According to r2SCAN, Be2Am2SiO7 [P-421m, tetragonal] has a heat of formation of -3.1 eV per atom.

According to r2SCAN+rVV10, PdSnS4 [P2/m, monoclinic] has a heat of formation of -0.4 eV per atom.

According to r2SCAN+U, Ba2Sr2Y2Cu6O13 [Fmm2, orthorhombic] has a heat of formation of -2.1 eV per atom.

According to r2SCAN, Ta5NbRu4 [C2/m, monoclinic] has a heat of formation of -0.3 eV per atom.